Computed values

At the HSE06 level, In3GaAl2N6 [P3m1] shows a lowest Γ-point phonon frequency excluding acoustic modes (imaginary reported as negative) of 57.23 cm⁻¹.
According to GW (G0W0 from HSE06), ZrSnPtSe6 [Cm] has a theoretical energy gap of 1.56 eV.